{"compound": "Ti2TaMoNb2C6", "space_group": "C2", "method": "PET-OMat-S (machine-learned potential)", "remark": "doubtful: the cell and its end members may not have kept one structure", "energy of mixing from TiTaNbC3 and TiMoNbC3 in the Imm2 structure [meV/atom]": -4.536}